Simulation summary

As measured, unstrained MnAl (τ, P4/mmm) has an ordered moment of 1.94 μB (for Mn). At the PBEsol level, cubic MnAl (Pm-3m) (-1.5% uniaxial strain along [111]) shows an electronic density of states near the Fermi level (within about 0.2 eV) of 1.042 states/eV per atom, a Fermi velocity averaged over the Fermi surface of 2.663 10⁵ m/s, a spin polarisation near the Fermi level of -83.43 %, a maximum local spin moment of 1.840 μB, a strain-induced change in total energy of 2.541 meV atom⁻¹ and a uniaxial stress σ (positive in tension) of -4.317 GPa.

According to LDA, NbW7 (P4/mmm) has an electronic density of states near the Fermi level (within about 0.2 eV) of 0.384 states/eV per atom.